Calculated properties

the reaction (CH3)2NNH2* → CH3N(CH2)NH2* + H* on Rh(111) precovered with 1.9 acac per nm² (1.57 nm² cell, acac: acetylacetonate) was studied in rev-vdW-DF2 (remark: this method missed its lab check on clean surfaces' barriers; the barrier may be too high, as the path starts above the reactants' lowest state; any barrier to entering the layer is left out), where its energy of the transition state relative to the gas-phase reactant equals -0.97 eV.
Within one-shot HSE06 on r2SCAN+rVV10 orbitals and geometries, a free-standing (100) slab of polar orthorhombic (Pca21) ZrO₂ with 6 cation layers (polar axis along c, 1×2 cell, no passivation, 2 Zr replaced by In with 1 vacant O site(s) per 51 Å² cell, dopants in the middle layers) (remark: not checked against measurements; the doped film is only metastable; includes a rearrangement of a face) is found to have a solution energy (taking up bixbyite In2O3 and giving off monoclinic ZrO2) of 0.810 eV per In.
Within r2SCAN meta-GGA, Se on Si's site next to interstitial Ni in diamond cubic Si (Fd-3m) (in its lowest form at each charge) is found to have a relaxation volume (charge +2, Fermi level at the valence band top) of 11.0 Å³, a relaxation volume (charge +2, Fermi level at the conduction band bottom) of 5.4 Å³, a slope of the formation energy with tensile biaxial strain in the (001) plane (charge +2, Fermi level at the valence band top, minimum over orientations) of -95 meV/%, a slope of the formation energy with tensile biaxial strain in the (001) plane (charge +2, Fermi level at the valence band top, maximum over orientations) of -63 meV/%, a slope of the formation energy with tensile strain under uniaxial stress along [110] (charge +2, Fermi level at the valence band top, minimum over orientations) of -57 meV/% and a slope of the formation energy with tensile strain under uniaxial stress along [110] (charge +2, Fermi level at the valence band top, maximum over orientations) of -20 meV/%.
Within r2SCAN+rVV10, the band of the rock of CH3 bonded to Si (the highest in wavenumber of 3 such; 3 modes per cell) at the reacting site before the step O-SiMe3* + MoO2Cl2 → O-MoO2Cl* + SiMe3Cl (earlier: SiMe3(NMe2) binds at O-H and loses NMe2 as HNMe2) on hydroxylated α-cristobalite SiO₂(101) (single silanols, 4.9 OH/nm²) (lateral cell size 1.6 nm²) is found to have a share of the named motion in the band of 68 %.
Within LDA on rescaled PBEsol geometries, a (311)-oriented surface of W (#229) (miscut from (211), without reconstruction) (remark: not checked against measurements) is found to have a surface energy of 4.1 J/m². Measurements on W (Im-3m) find a mean surface energy of 2.8 J/m² (solid-vapor surface).
The reaction Si-Si + HBr → Si-Br + H-Si of one molecule with one Si-Si bond in amorphous SiO_x (x = 1.75) in a supercell of composition Si₄₀O₇₀ (at a 2.35 Å bond chosen as representative, where the Si under attack is bound to 3 O and 1 Si and the departing Si to 3 O and 1 Si, the latter's back bonds at 106°, 109° and 117° to the bond) was studied in transition-state theory on r2SCAN+rVV10 (remark: not checked against measurements; the glass is a bond-switching model; other bonds change too; may be several orders of magnitude too high; no tunnelling or back reaction), where its log10 of the rate constant in s⁻¹ (once the molecule is beside the bond, 25 °C) equals -20.0 and its log10 of the rate per bond in s⁻¹ (in equilibrium with the gas at 1 bar, 25 °C) equals -25.5.
Within r2SCAN+rVV10, a capacitor stack at 0 V (film: wurtzite Zn₀.₆₇Mg₀.₃₃O (0001), both electrodes: Hf (0001)) (8 cation planes thick, ordered alloy with zigzag chains of the rarer cation, hcp Hf strained to fit the film, single domain, at the interface that the polarization points toward) (remark: not checked against measurements; an interface reacted; the film reconstructed here) is found to have an areal density of contacts from the film's Mg to the electrode's Hf of 11.0 per nm², a shortest length of contacts from the film's Mg to the electrode's Hf of 3.40 Å and a mean length of contacts from the film's Mg to the electrode's Hf of 3.42 Å.
Within r2SCAN with semicore states, an O atom (bonded to 1 In and 2 Ga at 1.83 to 2.23 Å) in amorphous oxide with a metal composition of In:Ga:Zn = 1:4:1 (pristine structure from quench run 8) (remark: such values missed their lab check; a learned potential made the glass) is found to have a quadrupole coupling C_Q of ¹⁷O of 5.61 MHz.
Ba on Hf's site next to Ba on Hf's site in monoclinic HfO2 (P21/c) (charge -1, spin 1/2, about C1 symmetry, nucleus: O with 1 O at 2.01 Å, 2 Hf at 2.01 to 2.32 Å and 2 Ba at 2.45 to 2.57 Å, part of the defect and with the most spin) was studied in r2SCAN on HSE06 geometries (remark: this charge is never the stable one; in a test radical the isotropic part was over 25% off the all-electron value), where its isotropic ¹⁷O hyperfine coupling a equals -95.0 MHz and its axial ¹⁷O hyperfine coupling b (A∥ = a + 2b) equals -85.3 MHz.
Within binary-encounter-Bethe (BEB) theory on G0W0 levels//ωB97X-D3(BJ), gaseous SnCl2(C2H4) (name: dichloro(ethylene)tin) (remark: not checked against measurements) is found to have a total electron-impact ionization cross section at 70 eV of 17.0 Å², a total electron-impact ionization cross section at 100 eV of 16.0 Å², a total electron-impact ionization cross section at 200 eV of 12.1 Å², a total electron-impact ionization cross section at 500 eV of 6.81 Å² and a total electron-impact ionization cross section at 1000 eV of 4.06 Å².
An O atom (bonded to 1 In and 2 Zn; 3.02 Å from the defect) at interstitial H (charge -1; as H on metal; nearest metals In at 1.8 Å, In at 2.1 Å, In at 2.4 Å, Zn at 3.0 Å and Zn at 3.1 Å) in In-Zn-O in the amorphous phase (In:Zn at. ratio 2:1) was studied in HSE06 on r2SCAN geometries (remark: such values missed their lab check; a learned potential made the glass; usually not the lowest form at this charge), where its quadrupole coupling C_Q of ¹⁷O equals 5.67 MHz.
Within HSE06 hybrid DFT, the (V_O–N_O) defect complex in zircon (ZrSiO₄) (charge +2, spin 1/2, about Cs symmetry, nucleus: Zr with 6 O at 2.01 to 2.22 Å and 1 N at 2.28 Å, 2.28 Å from the atom with the most spin) (remark: the isotropic part lacks core polarization) is found to have an axial ⁹¹Zr hyperfine coupling b (A∥ = a + 2b) of 0.72 MHz.
gaseous CoCl(OH) (name: chloro(hydroxo)cobalt) was studied in binary-encounter-Bethe (BEB) theory on G0W0 levels//ωB97X-D3(BJ) (remark: not checked against measurements), where its total electron-impact ionization cross section at 12 eV equals 0.106 Å², its total electron-impact ionization cross section at 15 eV equals 1.10 Å², its total electron-impact ionization cross section at 20 eV equals 2.85 Å², its total electron-impact ionization cross section at 30 eV equals 5.34 Å², its total electron-impact ionization cross section at 50 eV equals 7.69 Å² and its total electron-impact ionization cross section at 70 eV equals 8.42 Å².
Within r2SCAN with semicore states, an In atom (bonded to 5 O at 2.01 to 2.19 Å) in In-Ga-O in the amorphous phase (In:Ga at. ratio 3:1) (pristine structure from quench run 7) (remark: such values missed their lab check, which had only other elements; a learned potential made the glass) is found to have a quadrupole coupling C_Q of ¹¹⁵In of -92 MHz.
The (V_O–Ca_La) defect complex in rhombohedral LaAlO₃ (net charge +1 e) was studied in r2SCAN meta-GGA (remark: such values missed their lab check), where its initial-state O 1s binding-energy shift from the perfect crystal (mean over 2 atoms 2.2 Å from the defect's centre) equals 0.29 eV, its initial-state O 1s binding-energy shift from the perfect crystal (mean over 2 atoms 2.4 Å from the defect's centre) equals 0.29 eV, its initial-state O 1s binding-energy shift from the perfect crystal (mean over 2 atoms 3.3 Å from the defect's centre) equals -0.06 eV, its initial-state O 1s binding-energy shift from the perfect crystal (one atom 3.4 Å from the defect's centre) equals -0.01 eV, its initial-state O 1s binding-energy shift from the perfect crystal (one atom 3.5 Å from the defect's centre, the lower in value of 2 sorts there) equals 0.00 eV and its initial-state O 1s binding-energy shift from the perfect crystal (mean over 4 atoms 3.5 Å from the defect's centre, the higher in value of 2 sorts there) equals 0.35 eV.
an MFM capacitor at 0 V (ferroelectric: Pca21 Hf₀.₅Zr₀.₅O₂ (111), both electrodes: Ir (111)) (6 cation planes thick, ordered alloy, fcc Ir strained to fit the film, abrupt single-domain model, polarization counted from cubic fluorite, with 1/2 H added for each outermost cation at its top interface, polarized away from the top interface) was studied in r2SCAN+rVV10 (remark: not checked against measurements; includes any change in the interface's reconstruction), where its energy change from the stoichiometric interface (relative to H2 at 0 K, uncorrected) equals -0.42 eV per H added.
Within HSE06 hybrid DFT, Ge_Al in ordered Sc₀.₁₂₅Al₀.₈₇₅N (#8) (ordered alloy, Wyckoff position 2a, coordinated by 4 N at an average distance of 1.91 Å) (remark: a charge may not be stable; the host's gap may be too narrow; this method missed its lab check) is found to have a transition level below conduction band (-1/-3) of 0.04 eV.
Within G0W0@ωB97X-D3(BJ)//ωB97X-D3(BJ), gaseous TeH(NHtBu) (name: (tert-butylamido)hydridotellurium) (remark: not checked against measurements) is found to have a binding energy of occupied level 8 (counted from the highest, with levels of like energy grouped) of 14.0 eV, a binding energy of occupied level 9 (counted from the highest, with levels of like energy grouped) of 14.5 eV, a binding energy of occupied level 10 (counted from the highest, with levels of like energy grouped) of 15.4 eV, a binding energy of occupied level 11 (counted from the highest, with levels of like energy grouped) of 16.1 eV, a binding energy of occupied level 12 (counted from the highest, with levels of like energy grouped) of 18.3 eV and a binding energy of occupied level 13 (counted from the highest, with levels of like energy grouped) of 19.8 eV.
CH₃OH* → CH₂OH* + H* on Ru(101̄5) precovered with 8.9 O/nm² (simulation cell of 1.35 nm² in the surface plane) was studied in rev-vdW-DF2 (remark: this method missed its lab check on clean surfaces' barriers; the layer rearranges into a higher form than its reference, and a lower one may exist; the search may have missed a lower arrangement of the layer), where its activation barrier from the adsorbed reactant equals 0.95 eV, its reverse activation barrier from the separately adsorbed products equals 0.43 eV and its energy of the transition state less that on the clean surface, both relative to the gas equals 0.46 eV.
The reaction Al* + 3 F* + 3 SiH4(g) → Al vacancy + AlH3(g) + 3 SiH3F(g) at a top Al atom (originally bonded to 6 F) on six-coordinate site of α-AlF₃(011̄2) (lateral cell area of 1.92 nm²) was studied in RPBE//r2SCAN+rVV10 (remark: r2SCAN+rVV10 missed its lab check on which materials etch), where its overall reaction energy per atom removed equals 5.20 eV.
Within LDA on r2SCAN+rVV10 geometries, an unsupported w-AlN(101̄0) film (P6_3mc, 6 cation layers) (dopants in the surface cation layer: 1 In for Al in a bare 3×2 cell of 92 Å²) (remark: not checked against measurements) is found to have a solution energy (taking up wurtzite InN and giving off wurtzite AlN) of -0.145 eV per In and a change on doping in the vacuum-level step (face near the dopants minus far face) of -0.13 eV.
Within rev-vdW-DF2, the band of the O-H stretch of OH bonded to two Al (the higher in wavenumber of 2 such; 3 modes per cell) at the reacting site before the step Ru(dmbd)(CO)3 → Ru(dmbd)(CO)2* + CO (dmbd = 2,3-dimethylbutadiene) on hydroxylated α-Al₂O₃(0001) slab bearing 15.3 bridging OH per square nanometer of surface (lateral cell size 1.4 nm²) (remark: such values missed their lab check in r2SCAN+rVV10) is found to have a harmonic wavenumber (intensity-weighted mean) of 3732 cm-1.
Within r2SCAN with semicore states, an O atom (bonded to 1 Ga and 3 Zn at 1.92 to 2.00 Å) in Ga-Zn-O in the amorphous phase (Ga:Zn at. ratio 1:1) (pristine structure from quench run 3) (remark: such values missed their lab check; a learned potential made the glass) is found to have a quadrupole coupling C_Q of ¹⁷O of -1.90 MHz.
the gas-phase dissociation Ag(Me-amd) → Ag + Me-amd (Me-amd: N,N'-dimethylacetamidinato) was studied in CCSD(T)//ωB97X-D3(BJ) (remark: not checked against measurements), where its bond dissociation energy at 0 K equals 2.02 eV.